Computed values

transition-state theory on r2SCAN+rVV10 run on amorphous SiO2 with 4.1 OH per nm², Hf(NO3)4 adsorbed on a full inhibitor layer of bis(dimethylamino)dimethylsilane (bound by SiMe2(NMe2)2 + H* → SiC4H12N* + C2H7N; 2.1 per nm²), less one molecule per cell,, 1.45 nm² cell (remark: not checked against measurements; one patch of a glass that a learned potential made; the reference layer relaxed to a lower form; the slab has a lower form; with estimated vibrations) finished: Arrhenius activation energy of molecular desorption (250 °C) = 0.79 eV, log10 of the prefactor of molecular desorption in s⁻¹ (250 °C) = 17.7, log10 of the rate constant of molecular desorption in s⁻¹ (150 °C) = 8.2, log10 of the rate constant of molecular desorption in s⁻¹ (250 °C) = 10.0, log10 of the rate constant of molecular desorption in s⁻¹ (350 °C) = 11.2
hybrid DFT (HSE06) run on oxygen-vacancy–fluorine complex near the interface of an amorphous Al2O3 film on amorphous InGaZnO4, 0.2 Å into the amorphous InGaZnO4 from interface 1 (remark: one site in one model) finished: net spin moment (charge state +1) = 0.00 μB, length of the F atom's shortest bond, to Ga (charge state +1) = 1.871 Å, intrinsic atomic orbital (IAO) charge of the F atom (charge state +1) = -0.55 e
r2SCAN+rVV10 run on Pt_5 on fully CH3-terminated Si(111) (one CH3 on each top Si atom) (remark: this method missed its lab check; reactions weren't searched for, so a lower one may exist) finished: energy of a form that breaks surface bonds, relative to the lowest intact form = -1.89 eV
transition-state theory on rev-vdW-DF2//r2SCAN+rVV10 run on bare TiN(100) surface, reaction Ru(EtCp)2 → C14H17Ru* + H* (by C-H scission, on the surface's metal atoms; Ru(EtCp)2 = bis(ethylcyclopentadienyl)ruthenium) at a full inhibitor layer of pivalic acid (bound by tBuCOOH → C5H9O2* + ½ H2; 3.9 per nm²), 1.78 nm² cell, gas at 10 Pa (remark: not checked against measurements; from a constrained structure, not a true saddle; its electronic state is in doubt; the reference layer relaxed to a lower form; with estimated vibrations) finished: Arrhenius activation energy of the reaction from the adsorbed state (250 °C) = 3.03 eV, log10 of the rate constant of the reaction from the adsorbed state in s⁻¹ (250 °C) = -15.7
DFT (r2SCAN) run on aluminum at the Σ7 (321)[-111] symmetric tilt grain boundary in body-centered cubic molybdenum, most stable site, one solute atom per 0.93 nm² finished: shortest Al-Mo distance from the solute = 2.55 Å, Bader charge of the Al solute = 1.16 e, Voronoi volume of the Al solute = 15.4 Å³
RPBE//rev-vdW-DF2 run on CH2CCHCH* + O* → CHCHCCH* + OH* on Ru(10-15) (remark: not checked against measurements) finished: reaction energy (each species adsorbed separately) = 0.14 eV
CCSD(T)//ωB97X-D3(BJ) run on the gas-phase dissociative electron attachment e⁻ + Si(SiH3)F3 → Si(SiH3)F2 + F⁻ (remark: not checked against measurements) finished: thermochemical threshold energy at 0 K = 3.56 eV
binary-encounter-Bethe (BEB) theory on Hartree-Fock orbitals with an ωB97M-V threshold run on gaseous Ni(CO)3(thf), name: tricarbonyl(tetrahydrofuran)nickel (remark: not checked against measurements; its ionization threshold is unsure; Hartree-Fock's electronic state may differ from DFT's) finished: electron-impact ionization rate coefficient (Maxwellian electrons, kT = 2 eV) = 3.9e-16 m³/s, electron-impact ionization rate coefficient (Maxwellian electrons, kT = 3 eV) = 2.8e-15 m³/s, electron-impact ionization rate coefficient (Maxwellian electrons, kT = 5 eV) = 1.9e-14 m³/s, electron-impact ionization rate coefficient (Maxwellian electrons, kT = 10 eV) = 1.1e-13 m³/s
r2SCAN with semicore states run on underdense amorphous InGaZnO4 of density 4.75 g/cm³, O atom (bonded to 1 In, 1 Ga and 1 Zn at 1.86 to 2.15 Å), defect-free, quenched sample 1 (remark: such values missed their lab check; a learned potential made the glass) finished: quadrupole coupling C_Q of ¹⁷O = -2.25 MHz
transition-state theory on RPBE//r2SCAN+rVV10 run on Cu(100) with a terrace I density of 1.0 per nm², etch step *Cu + *I → CuI(g) (the Cu is an adatom, and takes I from the terrace), 1.01 nm² cell (remark: not checked against measurements; a higher saddle may lie on the way; the products lie above the transition state) finished: log10 of the rate constant of crossing the barrier in s⁻¹ (25 °C) = 10.1, log10 of the rate constant of crossing the barrier in s⁻¹ (250 °C) = 11.0, log10 of the rate constant of crossing the barrier in s⁻¹ (600 °C) = 11.4
harmonic transition-state theory on r2SCAN+rVV10//rev-vdW-DF2 run on elementary step SiH2* + * → SiH* + H* on Ni(111) (remark: the same calculation in rev-vdW-DF2 missed its lab check on barriers) finished: log10 of the backward rate constant in s⁻¹ (300 °C, per site at unit coverages) = 11.1
r2SCAN+rVV10 run on single Sn vacancy in a freestanding 1T-SnSe2 monolayer (remark: the same atoms are lower as another defect; depends on the cell's size; not checked against measurements) finished: formation energy when neutral (from α-Sn) = 3.60 eV, formation energy when neutral (Sn-rich) = 3.60 eV, formation energy when neutral (Se-rich) = 2.49 eV
transition-state theory on HSE06-D3(BJ)//r2SCAN+rVV10 run on amorphous HfO2 with 6.7 OH/nm², reaction C4H10O3P* + H* → C4H10 + HO3P* at a full inhibitor layer of butylphosphonic acid (bound by BuPO3H2 + OH* → PC4H10O3* + H2O; 3.3 per nm²), 1.19 nm² cell (remark: r2SCAN+rVV10 missed its lab check on layers' densities and losses; one patch of a glass that a learned potential made; other bonds change too; the loss may only thin the layer; with estimated vibrations) finished: log10 of the net rate per site in s⁻¹, ignoring competing reactions (150 °C) = -29.4, log10 of the net rate per site in s⁻¹, ignoring competing reactions (250 °C) = -21.2, log10 of the net rate per site in s⁻¹, ignoring competing reactions (350 °C) = -15.5, log10 of the net rate per site in s⁻¹, ignoring competing reactions (450 °C) = -11.5
binary-encounter-Bethe (BEB) theory on Hartree-Fock orbitals with an ωB97M-V threshold run on gaseous Cu(NH2), name: amidocopper (remark: not checked against measurements; Hartree-Fock's electronic state may differ from DFT's) finished: electron-impact ionization rate coefficient (Maxwellian electrons, kT = 2 eV) = 2.9e-16 m³/s, electron-impact ionization rate coefficient (Maxwellian electrons, kT = 3 eV) = 1.8e-15 m³/s, electron-impact ionization rate coefficient (Maxwellian electrons, kT = 5 eV) = 9.4e-15 m³/s, electron-impact ionization rate coefficient (Maxwellian electrons, kT = 10 eV) = 4.2e-14 m³/s
RPBE//rev-vdW-DF2 run on Rh(CH3)(CO)2(a) → Rh(CO)2(a) + CH3(a) on the rhodium (211) surface finished: activation barrier from the adsorbed reactant = 0.03 eV
scalar-relativistic ωB97M-V run on isolated system of one neutral oxygen atom and one neutral ruthenium atom, lowest electronic state found, head-on collision, by centre-of-mass energy (remark: not checked against measurements) finished: distance of closest approach (at 1000 eV) = 0.4428 Å, distance of closest approach (at 3000 eV) = 0.2889 Å